CoSi2 (cobalt disilicide) in Fm-3m, Ni diffusion by exchange with a vacancy, starting from Ni on Si's site and a vacancy of Si, whose lowest pair has Ni moved to Co's site; DFT (r2SCAN); net Bader charge of the Ni atom in the transition state: -0.22 e; μ(Ni) at the transition state: 0.02 Bohr magnetons; saddle-point relaxation volume: -6.0 Å^3; closest Ni-Si contact in the saddle-point configuration: 2.33 Å; closest Ni-Co contact in the saddle-point configuration: 2.54 Å